Calculated properties

We ran HSE06 on Zn substituting for Al (next to 6 Al, 3 Hf and 3 Nb) in Hf3NbAl2C2 (P3m1) (1 in 8) and found that its substitutional energy is 0.87 eV.

We ran r2SCAN on a neutral Ag-site vacancy in Ag2CdSnS2Se2 (C2) (32-atom host supercell) and found that its mean outward NN displacement Δr around the defect is -0.162 Å and its max. displacement of host atoms is 0.213 Å.